Q: What does HSE06@PBE give for trigonal ordered Cd$_{0.5}$Zn$_{0.5}$Te in P3m1?
A: The calculated band gap is 1.35 eV.

Q: What does DFT (r2SCAN) give for a (010)-oriented surface of orthorhombic NbO$_{4}$Y in Imm2 (6.6 Å slab)?
A: The surface energy is 0.76 J/m2.